Crystal & Symmetry & System & Functional & Remark & Result \\
\hline
fcc Rh(111) / Al-terminated θ-CuAl2(110) junction & - & from bottom to top, 3:1 cell coincidence, strain no more than 2.6%, close-packed rows aligned & LDA + Landauer transport & the same calculation in r2SCAN missed its lab check on sharp joins of pure metals; an idealized interface; its magnetic state is unsure & area-specific resistance 1.56 fΩ m²; mean probability of electron backscattering into the lower Rh for incidence from that side 80.1 %; mean electron reflection probability for incidence from the upper CuAl$_{2}$ 53.7 %; Landauer conductance per unit area 0.4274 ×10¹⁵ S/m² \\
gaseous W(OMe)2 & - & name: dimethoxotungsten & B2GP-PLYP-D3(BJ)//ωB97X-D3(BJ) & not checked against measurements; a ground state's spin is unsure & VIE 6.56 eV; adiabatic ionisation energy 6.52 eV \\
amorphous Al$_{2}$O$_{3}$ with 7.2 OH/nm² & - & reaction SnCl4 → SnCl3* + Cl*, 1.11 nm² surface unit cell, gas-phase pressure of 10 Pa & transition-state theory on ωB97M-V//r2SCAN+rVV10 & r2SCAN+rVV10 missed its lab check on sticking probabilities; one patch of a glass that a learned potential made; other bonds change too; the slab has a lower form; with estimated vibrations & log10 of the forward rate constant from the adsorbed state (s⁻¹) at 250 °C 5.8 \\
niobium monoarsenide & #109 & free-standing (100) nanofilm (thickness 1.21 nm), 7 monolayers, 300 K, transport along [010], projected onto atomic spheres & r2SCAN meta-GGA & magnetic here, unlike the bulk, perhaps spuriously; functionals differ widely on its moments; very sensitive to the Fermi level & relative contribution of atomic layer 1 from the top (niobium and arsenic) to the ballistic conductance 21.4 %; relative contribution of atomic layer 2 from the top (niobium and arsenic) to the ballistic conductance 12.8 %; relative contribution of atomic layer 3 from the top (niobium and arsenic) to the ballistic conductance 12.1 %; relative contribution of atomic layer 4 from the top (niobium and arsenic) to the ballistic conductance 7.4 %; relative contribution of atomic layer 5 from the top (niobium and arsenic) to the ballistic conductance 12.0 %; relative contribution of atomic layer 6 from the top (niobium and arsenic) to the ballistic conductance 12.8 % \\
Mg interstitial in a-MgAl$_{2}$O$_{4}$ & - & for q = 0, averaged over cells with only the lowest-energy site of each counted & PBEsol on r2SCAN geometries & not checked against measurements; a learned potential made the glass; charge or spin leaves the guest in some cells & solution energy relative to bulk Mg 0.70 eV; solution energy with a gas-phase Mg atom as reference -1.02 eV \\
wurtzite GaN alloyed with Y at 8.33% of the cation sites & - & film orientation (0001), +3% biaxial strain, Ga$_{44}$Y$_{4}$N$_{48}$ simulation cell, one quasi-random structure & DFT-LDA & not checked against measurements & ε$_{⊥}$^S (static, E ⊥ c) 11.34; ε$_{zz}$ (static, z ∥ c) at constant strain 12.58 \\
molybdenum & #229 & O atoms dispersed at random in the lattice interstices, concentration of 3.0 per 100 host sites, no thermal vibrations, isotropic average & PBEsol + Kubo-Greenwood & not checked against measurements & residual (zero-temperature) resistivity 21.9 μΩ cm; specific residual resistivity of the defects ρ$_{0}$/c 7.3 μΩ cm per % of sites \\
beta-trisilicon tetranitride & - & Sn at the Si position (SnSi), isotropic average, with 1e20 neutral defects per cm³ & HSE06 (partly with r2SCAN force constants) + T-matrix and Boltzmann transport & the same calculation in r2SCAN missed its lab check; may not be converged in the phonon mesh; this method makes the pure crystal's conductivity far too high & increase in inverse thermal conductivity at room temperature 9.5 m K/kW \\
homogeneous gas reaction MoO$_{2}$Br$_{2}$ + H$_{2}$O → MoO(OH)$_{2}$Br$_{2}$ (addition route) & - & - & ωB97M-V//ωB97X-D3(BJ) & not checked against measurements & activation enthalpy at 298 K relative to the separated reactants on the singlet surface 76.9 kJ/mol \\
HfO$_{2}$:Be (Pca2₁, 3.12% cation-site substitution, 1.56% of O sites vacant for charge balance) & - & 0 GPa, one Hf$_{31}$BeO$_{63}$ quasirandom supercell, spatially uniform +P to −P switching, cross-plane oxygen motion through Pbcm & r2SCAN+rVV10 & - & transition-state cell volume normalised by the number of cation sites 32.17 Å^3; computed band gap E$_{g}$ (at the transition state) 3.7 eV \\
electron-attachment-induced CO loss from gas-phase MoCl$_{2}$(CO)$_{2}$ giving MoCl$_{2}$(CO)⁻ & - & - & PBE0-D3(BJ)//ωB97X-D3(BJ) & not checked against measurements & E$_{th}$ (thermochemical, 0 K) -0.53 eV \\
dissociative attachment process e + V(CF$_{3}$)Cl$_{3}$ → Cl⁻ + V(CF$_{3}$)Cl$_{2}$ in the gas phase & - & - & ωB97M-V//ωB97X-D3(BJ) & not checked against measurements & E$_{th}$ (thermochemical, 0 K) -0.45 eV \\